Mo (space group Im-3m, cubic), pair of substitutional Cl and S atoms on the Mo sublattice, 108 atoms in the defect-free supercell; PBEsol on rescaled r²SCAN geometries (remark: the same calculation in r2SCAN missed its lab check on indium's pairs in Cu and Ag; the two sharing one site, which wasn't tried, may be lower); Eb of the most stable configuration found (Eb > 0 for attraction) 0.683 eV